tetragonal Co3Ga2 (space group P4/mmm) was studied in GGA-PBEsol, where its calculated band gap equals 0.00 eV. monoclinic CdGa4P4Se (space group Cm) was studied in GGA-PBEsol, where its calculated band gap equals 1.19 eV. Within r²SCAN, orthorhombic Na2ZnCl2Br2 (space group Cmmm) is found to have a calculated band gap of 3.97 eV. The (110) facet of monoclinic Au8Ga2Sb (space group C2/m) (t_film = 3.7 Å) was studied in HSE, where its calculated band gap equals 0.00 eV. Within GGA-PBEsol, MgCd3O4 (space group Cmmm) is found to have a calculated band gap of 0.00 eV. Within DFT-LDA, the (100) surface of GdRuSi (space group P4/nmm) (10.4 Å film) is found to have a calculated band gap of 0.00 eV. Within HISS, the (001) facet of tetragonal Cu2Al (space group I4_1/amd) (t_film = 11.1 Å) is found to have a calculated band gap of 0.00 eV. Within HSE12s, a freestanding sheet of monoclinic Zr4SnSe10 (space group C2/m) (1L) is found to have a calculated band gap of 1.03 eV. A (10-10)-oriented film of Be3N2 (~7 Å thick, outermost Be replaced by Mn) was studied in GGA-PBEsol, where its calculated band gap equals 0.00 eV. Within CAM-B3LYP, orthorhombic Ga8S8TeSe3 (space group Pmm2) is found to have a calculated band gap of 5.91 eV. Zr4VN4 (space group I4/m) was studied in r²SCAN+rVV10, where its calculated band gap equals 0.00 eV. Within HSE, the (110) facet of cubic CoFe (space group Pm-3m) (t_film = 9.9 Å) is found to have a calculated band gap of 0.00 eV. Measurements on bulk CoFe (phase not stated) find a band gap of 0 eV (metallic, no gap). The (11-20) facet of hexagonal NbRuGe (space group P-6m2) (t_film = 8.5 Å) was studied in HSE12, where its calculated band gap equals 0.00 eV. A (001)-oriented film of Sc3BiTe2 (roughly 12 angstroms thick, using the ordered phase's crystallographic axes, outermost tellurium atoms replaced by sulfur) was studied in mBEEF, where its calculated band gap equals 0.00 eV. TiNbAl6 (space group P4/mmm) was studied in PBEsol+DMFT, where its calculated band gap equals 0.00 eV. The (110) facet of orthorhombic Hf3SiN (space group Cmcm) (t_film = 6.4 Å) was studied in GGA-PBEsol, where its calculated band gap equals 0.00 eV.